Computed values

Crystal; Symmetry; Theory; Energy of formation [eV/atom]
AlTlO2; No. 155; r²SCAN; -2.33